Computed values

We ran rev-vdW-DF2 on Ti(CH3CH(CH3)OH)(CH3CH(CH3)O)3(NH2) adsorbed on N/Ti-terminated TiN(100) and found that its shortest interfacial Ti–N bond, adsorbate Ti to surface N is 1.95 angstrom, its shortest adsorbate-surface Ti-Ti bond length is 2.91 angstrom, its shortest interfacial O–Ti bond, adsorbate O to surface Ti is 2.08 angstrom, its shortest interfacial N–Ti bond, adsorbate N to surface Ti is 2.23 angstrom, its maximum C-C bond length within the adsorbate is 1.53 angstrom and its longest Ti-O bond length in the adsorbate is 2.43 angstrom.